DFT results

crystal; symmetry; case; method; remark; magnetic moment per atom [Bohr magnetons per atom]
Fe4PtPdNi2; Cmmm; at 10 GPa; r²SCAN; -; 1.74
Co3FeGe; Cmcm; -; r²SCAN; -; 1.52
CdGaFe6; P4/mmm; at the lattice parameters of Fe6GaIn; r2SCAN+SOC; -; 1.93
Ni3Fe8Mn; Pmmm; at the lattice parameters of MnFe8Pd3; GGA-PBEsol; -; 2.24
BaYFeNiO5; P4mm; -; r²SCAN; -; 0.74
Ni2MnTa; P4/mmm; -; MS1; -; 0.47
Ir3FeV2; Cmmm; -; TM; doubtful; 0.11
ZnMnB; Cmmm; -; PBEsol+SOC; -; 0.18